Calculated properties

| formula | space group | system | functional | remark | result |
|---|---|---|---|---|---|
| β-Si3N4(0001) slab terminated by 6.0 OH and 6.0 NH per square nanometer of surface | - | N atom (in C10H31N5Ta, which has no bond to the surface; bonded to 2 C and Ta; one of 4 alike) of reacted Ta(NMe2)5 (turned into C10H31N5Ta (with H from the slab, with no bond to the surface)), coverage 0.67 per nm² | HSE06 ΔSCF on r²SCAN+rVV10 geometries | not checked against measurements; the surface is metastable, as it has a lower form; other products may be lower | N 1s binding energy shift with respect to N bonded to 2 C and Ta in gaseous pentakis(dimethylamido)tantalum, average of 5 such atoms 1.64 eV |
| amorphous In-Ga-Zn-O (In:Ga:Zn = 1:4:1) | - | Ga atom (bonded to 6 O at 1.89 to 2.24 Å), defect-free, quenched sample 8 | LAK on r²SCAN geometries | such values missed their lab check; a learned potential made the glass | C_Q(⁷¹Ga) -19.9 MHz |
| (CH3)3CNH2 on the (111) surface of platinum | - | - | RPBE//rev-vdW-DF2 | the same calculation in rev-vdW-DF2 missed its lab check | adsorption energy E_ads (negative = bound) -0.41 eV; formation energy w.r.t. CH4(g) + NH3(g) + H2(g) 2.91 eV |
| Ru2Al3 | I4/mmm | free-standing (101) slab, 1.86 nm thick,, 31 atomic layers, both faces Al-terminated and cut 0.58 Å above the next Al layer, 300 K, current along [010], by projection on atomic spheres | r2SCAN | - | layer-resolved ballistic conductance fraction (layer 13 from the top, Ru plane) 5.5 %; layer-resolved ballistic conductance fraction (layer 14 from the top, Ru plane) 6.3 %; layer-resolved ballistic conductance fraction (layer 15 from the top, Al plane) 0.7 %; layer-resolved ballistic conductance fraction (layer 16 from the top, Al plane) 0.3 % |
| amorphous Ga2O3 | - | O atom (of a hydroxyl; neighbours Ga at 1.87 Å (which has 4 O), Ga at 1.98 Å (5 O); H at 0.983 Å; 0.98 Å from the defect) at interstitial H (charge +1; as a hydroxyl; nearest metals Ga at 2.4 Å, Ga at 2.5 Å, Ga at 2.8 Å, Ga at 3.0 Å and Ga at 3.1 Å), 1 eV broadening, energy scale calibrated to ZnO's measured peak | r²SCAN with a full core hole | such values missed their lab check; a learned potential made the glass; includes a lasting rearrangement of the glass | O K-edge absorption threshold (taken at a cross-section of 0.25 Mb) 533.82 eV; spectral centroid Ec of the oxygen K-edge absorption in the range 528 to 548 eV 539.85 eV; 1st peak energy in O K-XANES (of 3 peaks) 538.3 eV; position of the 2nd of 3 oxygen K-edge absorption peaks 540.5 eV; O K-edge XANES peak position (peak 3 of 3) 544.3 eV |
| YAl3N4 | Cm | Au on Al's site, an ordered alloy, on the 2a site with 4 N neighbours at a mean 1.96 Å | DD-RSH-CAM | spin-orbit coupling matters here, and is left out; less sure for a partly filled d or f shell; a charge may not be stable | transition level ε(4-/2-) measured from the VBM 4.20 eV; transition level ε(4-/2-) measured down from the CBM 0.06 eV |
| a single Mn adatom at an A step (with a square microfacet) of Os(0001) | - | - | transition-state theory on PBEsol with r²SCAN+rVV10's prefactor | the same calculation in r2SCAN+rVV10 missed its lab check on barriers | step-edge diffusion hop rate per path along the lower side of the step at 25 °C 0.86 s⁻¹; step-edge diffusion hop rate per path along the lower side of the step at 100 °C 310 s⁻¹; step-edge diffusion hop rate per path along the lower side of the step at 250 °C 260000 s⁻¹; step-edge diffusion hop rate per path along the lower side of the step at 400 °C 1.1e+07 s⁻¹ |
| single interstitial Co atom in a-TeO2 | - | Fermi level at mid-gap | PBEsol on r²SCAN geometries | not checked against measurements; a learned potential made the glass | equilibrium charge state 2 e |
| the aqueous cleavage of the Si-N bond of Si(NH2)2(OH)-NHSiH3 (a cluster model of silicon nitride) by HF2⁻ | - | 1 further explicit water, etchant at 1 mol/L, an alternative to the lowest path found, associative path | ωB97M-V/SMD//B3LYP-D4 | this method missed its lab check; with so few waters the barrier may be far off; ωB97M-V's Si-N barriers are far below those from measured etch rates | ΔG‡ at 25 °C (maximum rise in G from the reactants or any prior minimum) 72.9 kJ mol⁻¹ |
| I adatom on Ru(0001) with a preadsorbed N,N′-dimethylacetamidinate coverage of 3.1 nm⁻² | - | 1.59 nm² cell, Me-amd: N,N'-dimethylacetamidinate | rev-vdW-DF2 | - | q_Bader(ads) -0.20 e; adsorption-induced work function shift Δφ 0.02 eV; largest harmonic frequency of the adsorbed species 127 cm^-1 |
| amorphous In-Ga-Zn oxide (In:Ga:Zn = 2:3:1) | - | Ga atom (bonded to 4 O; 4.00 Å from the defect) at an O vacancy holding one H (charge +1; as H on metal; the missing O was bonded to 2 In and 2 Ga; nearest metals Ga at 1.9 Å, Ga at 2.2 Å, In at 2.4 Å, In at 2.4 Å and Zn at 3.5 Å) | r2SCAN | not checked against measurements; a learned potential made the glass; without the cell's charged background, about 0.2 eV higher per unit of positive charge; with the core hole its sign may differ | Ga 1s XPS binding energy shift (initial-state approximation) referenced to the mean of all Ga sites in the defect-free film 0.37 eV; initial-state chemical shift of the Ga 1s XPS binding energy from the same atom's defect-free value 0.02 eV |
| bare CoSi2(111) slab whose topmost trilayer is Si–Co–Si | - | C atom (bonded to O and Co, and to Co of the surface) of intact adsorbed Co2(CO)8, coverage 0.91 per nm² | r²SCAN on r²SCAN+rVV10 geometries | at best metastable, as a reacted form is lower | net Bader charge of the carbon atom in the ground state 0.31 e; final-state Bader charge of C, including the core-hole charge -0.36 e; change in adsorbate Bader electron population from the ground state to the core-hole state (overestimates electron transfer) 1.11 |
| NiSi2 | - | (597) facet, fluorite structure, unreconstructed, terrace ending in a whole Si-Ni-Si layer, vicinal to (111), lowest-energy edge termination in PBEsol at midway chemical potentials, whose least coordinated atom is Si with 5 neighbours, stoichiometric | LDA on rescaled PBEsol geometries | not checked against measurements | vacuum work function 4.92 eV |
| hexagonal La2O3 | P-3m1 | N on O's site next to Zr on La's site, charge +3, at a 4-fold site of O, C1 symmetry, local vibrational mode: the only one found about its light atoms, mainly a stretch of O-N | r2SCAN | its lab check passed, but had no case like this | harmonic ¹⁴N → ¹⁵N isotope shift for the defect N atom -19.5 cm^-1; Δω_harm (¹⁶O → ¹⁸O at an O site 1.37 Å from the defect N) -27.5 cm^-1 |
| AlN(0001), with three F for every four top Al atoms, after replacing 4.0 N per nm² by 3 F each | - | 1.00 nm² cell | r²SCAN+rVV10 | a rebuilt layer, which a real surface needn't reach; the polar slab has an unscreened field | initial mean Bader charge on lifted surface Al with 3 bonds to added F 2.53 e; mean net Bader charge after modification, lifted surface Al atoms bonded to 3 added F atoms 2.64 e; mean length of the intact back bonds to F before the modification (lifted surface Al bonded to 3 F of the added atoms) 1.834 Å; mean length of the intact back bonds to F after the modification (lifted surface Al bonded to 3 F of the added atoms) 1.838 Å |
| NiCl2(10-14) | - | ligand transfer Cl* + Hdmae → dmae* + HCl (dmae = 2-dimethylaminoethoxide), which hands dmae to a top Ni atom (originally bonded to 5 Cl), 1.44 nm² cell | HSE06-D3(BJ)//r²SCAN+rVV10 | not checked against measurements | ΔE_ads before reaction (negative if bound) -1.37 eV; reaction energy before product desorption, relative to the separated reactants -0.55 eV; ΔE_rxn (separated reactants → separated products, lowest-energy surface configuration found) -0.53 eV |